Simulation summary

binary-encounter-Bethe (BEB) theory on G0W0 levels//ωB97X-D3(BJ) run on gaseous GaCl3(PH3), name: trichloro(phosphine)gallium (remark: not checked against measurements) finished: total cross section for ionization by electron impact at 12 eV = 0.361 Å², total cross section for ionization by electron impact at 15 eV = 2.77 Å², total cross section for ionization by electron impact at 20 eV = 7.10 Å², total cross section for ionization by electron impact at 30 eV = 12.7 Å², total cross section for ionization by electron impact at 50 eV = 16.9 Å², total cross section for ionization by electron impact at 70 eV = 17.6 Å²
r2SCAN+rVV10 with HSE06 band edges run on tetragonal Al2AsSb (P-4m2), I_Sb, atomically ordered alloy (remark: a further charge may be stable) finished: maximum stable charge state = 2 e, lowest stable charge state = 0.00 e
ωB97M-V/C-PCM//B3LYP-D4 run on Si(C2H5)(CH3)2-OSiH3 cluster (model of a silylated oxide or low-k film) undergoing Si-O bond scission by water with H3PO4 assistance in aqueous solution, explicit solvation by 3 extra waters, 1 molar etchant, direct channel, not via an adduct (remark: this method missed its lab check) finished: largest free energy barrier at 25 °C measured from the reactants or any preceding minimum = 110.7 kJ mol⁻¹, log10 of the pseudo-first-order Eyring rate constant per bond in s⁻¹ at 25 °C and 1 mol/L etchant = -6.6
rev-vdW-DF2 run on reaction H2O* + O* → 2 OH* on Ni/Si-terminated NiSi(111) precovered with 13.0 O per nm², A = 1.16 nm² (remark: this method missed its lab check on clean surfaces' barriers; the surface itself rearranges; the layer rearranges into a lower form than its reference; an adsorbed state may be short-lived; the layer has a lower arrangement that the search missed; may include a further rebuilding of the surface; the products may have a lower form, or attract; the top lies below the separated reactants or products) finished: reverse Ea relative to isolated adsorbed products = -0.94 eV
r2SCAN run on Si2CN4 (Aea2), Er on C's site (remark: a lower state may be missing) finished: number of unpaired non-4f electrons (q = -3) = 0.0
r2SCAN run on substitutional vanadium on an tantalum site in a-TaC, site average (remark: not checked against measurements; a learned potential made the glass; some hops differ from the host atom's; sites were chosen for an easy hop of the host's atom) finished: binding energy to a neighboring Ta vacancy (positive = attractive) = -0.15 eV, Ea(vacancy hop) − Ea(Ta self-hop), from barrier difference minus vacancy binding = -0.33 eV
LAK ΔSCF on r2SCAN geometries run on a-InZnO (In:Zn = 5:1), In atom (neighbours O at 2.07, 2.09, 2.09 and 2.12 Å; nearest metal In at 3.21 Å; 2.21 Å from the defect) at an O vacancy (charge +2; the missing O was bonded to 3 In; nearest metals In at 2.2 Å, In at 2.4 Å, In at 2.7 Å, Zn at 2.9 Å and In at 3.4 Å) (remark: not checked against measurements; a learned potential made the glass; without the cell's charged background, about 0.2 eV higher per unit of positive charge) finished: In 3d XPS binding energy shift vs. the mean over In atoms in the defect-free film = 0.74 eV
harmonic transition-state theory on RPBE//rev-vdW-DF2 run on reaction Co(tmeda)Cl2* → Co(CH3N(CH3)CH2CHN(CH3)CH3)Cl2* + H* on Si-terminated CoSi2(111) precovered with 6.1 Co per nm², 1.49 nm² cell, tmeda: tetramethylethylenediamine (remark: the barrier may be too high, as the path starts above the reactants' lowest state; may be too fast, as any rise to the separated fragments isn't counted) finished: log10 of the reactive sticking coefficient at 300 °C = -17.8